r2SCAN+D3(BJ) gives C24H20ClNO2Te2 (P-1) (remark: without LO-TO splitting) an ω_max(Γ) of 3211 cm⁻¹.

SevenNet-l3i5 (machine-learned potential) predicts that CSc2Sr4 (I4_1/amd) (remark: without LO-TO splitting) has an ω_max(Γ) of 378 cm⁻¹.

SevenNet-l3i5 (machine-learned potential) gives Re5In (Cmmm) (remark: without LO-TO splitting) an ω_max(Γ) of 182 cm⁻¹.

PET-OMat-S (machine-learned potential) gives NNp (P6_3/mmc) (remark: without LO-TO splitting) an ω_max(Γ) of 320 cm⁻¹.

PET-OMat-S (machine-learned potential) gives Hg2Pb3Se2Te3 (R3m) (remark: without LO-TO splitting) an ω_max(Γ) of 126 cm⁻¹.

r2SCAN gives KScTe2 (P6_3/mmc) (remark: without LO-TO splitting) an ω_max(Γ) of 246 cm⁻¹.

MACE-MPA-0 (machine-learned potential) predicts that Au6TiY2 (P6/mmm) (remark: without LO-TO splitting) has an ω_max(Γ) of 164 cm⁻¹.

r2SCAN+D3(BJ)-ATM predicts that Ba2O8Si3 (P2_1) ((001) plane strained biaxially by +1.5%, remaining dimensions unchanged) (remark: without LO-TO splitting) has an ω_max(Γ) of 1160 cm⁻¹.

SevenNet-0 (machine-learned potential) gives Ag2In5 (C2/m) (remark: doubtful: it relaxed to a cell whose proportions differ from the given one's by over 8%; without LO-TO splitting) an ω_max(Γ) of 127 cm⁻¹.

SevenNet-l3i5 (machine-learned potential) predicts that BiLuO4 (P2/c) (remark: doubtful; without LO-TO splitting) has an ω_max(Γ) of 607 cm⁻¹.

PET-MAD-S 1.6 (machine-learned potential) predicts that AlAs2B4P3 (R3m) (remark: without LO-TO splitting) has an ω_max(Γ) of 750 cm⁻¹.

HSE06 gives C4WZr4 (I4/m) (remark: without LO-TO splitting) an ω_max(Γ) of 692 cm⁻¹.

vdW-DF-cx gives H5InK2 (P4/mmm) (remark: without LO-TO splitting) an ω_max(Γ) of 1388 cm⁻¹.

CHGNet 0.3.0+D3(BJ) (machine-learned potential) predicts that Cd2SeTe (P-4m2) (+1% uniaxial strain along [100]) (remark: without LO-TO splitting) has an ω_max(Γ) of 134 cm⁻¹.

MACE-MPA-0 (machine-learned potential) gives Al4InN2P3 (I-4m2) (remark: without LO-TO splitting) an ω_max(Γ) of 499 cm⁻¹.

SevenNet-l3i5 (machine-learned potential) predicts that Fe2GaMn4Pb (P-4m2) (remark: not the ground state; doubtful: it relaxed to a cell whose proportions differ from the given one's by over 8%; without LO-TO splitting) has an ω_max(Γ) of 267 cm⁻¹.

PET-MAD-S 1.6 (machine-learned potential) gives Ag2AlF5 (Immm) (remark: without LO-TO splitting) an ω_max(Γ) of 603 cm⁻¹.

PET-OMat-S (machine-learned potential) predicts that NiW (Pm-3m) (remark: without LO-TO splitting) has an ω_max(Γ) of 46 cm⁻¹.

PBEsol predicts that HfPd8 (I4/mmm) (remark: without LO-TO splitting) has an ω_max(Γ) of 205 cm⁻¹.

SevenNet-l3i5+D3(BJ) (machine-learned potential) predicts that Sr3Bi2S4Te2 (R-3m) (remark: without LO-TO splitting) has an ω_max(Γ) of 253 cm⁻¹.

MACE-MPA-0 (machine-learned potential) gives Al4CuMnNi2 (P4/mmm) (remark: without LO-TO splitting) an ω_max(Γ) of 332 cm⁻¹.

PET-OMat-S (machine-learned potential) predicts that AsGeSc4Te2 (P2/m) (remark: without LO-TO splitting) has an ω_max(Γ) of 245 cm⁻¹.

PET-OMat-S (machine-learned potential) predicts that Ag12Cr2Mo (I4/m) (remark: without LO-TO splitting) has an ω_max(Γ) of 176 cm⁻¹.

r2SCAN gives ordered Al0.5Ga0.5 (R-3m) (-0.5% biaxial strain parallel to (0001)) (remark: doubtful: the k-mesh, or the interpolation on it, may be too coarse; without LO-TO splitting) an ω_max(Γ) of 272 cm⁻¹.

MACE-MPA-0 (machine-learned potential) gives Ge4SeSn2Te5 (P3m1) (remark: without LO-TO splitting) an ω_max(Γ) of 177 cm⁻¹.

MACE-MPA-0 (machine-learned potential) gives Cd2Au2AsSb (P3m1) (remark: without LO-TO splitting) an ω_max(Γ) of 106 cm⁻¹.

MACE-MPA-0 (machine-learned potential) predicts that BaGa2O6Sc (R-3) (remark: without LO-TO splitting) has an ω_max(Γ) of 513 cm⁻¹.

MACE-MPA-0 (machine-learned potential) gives CdCu2GeS3Te (Cm) (remark: without LO-TO splitting) an ω_max(Γ) of 310 cm⁻¹.

PBEsol gives MgSe2Te4Zn5 (P3m1) (remark: without LO-TO splitting) an ω_max(Γ) of 303 cm⁻¹.

PET-OMat-S (machine-learned potential) gives Ag5VZn4 (P4/mmm) (remark: without LO-TO splitting) an ω_max(Γ) of 209 cm⁻¹.

MACE-MPA-0+D3(BJ) (machine-learned potential) gives C12H12S4 (P2_1/c) (at 4 GPa) (remark: without LO-TO splitting) an ω_max(Γ) of 3042 cm⁻¹.

SevenNet-l3i5 (machine-learned potential) gives Ag5O4SbTe (P4/nmm) (remark: without LO-TO splitting) an ω_max(Γ) of 662 cm⁻¹.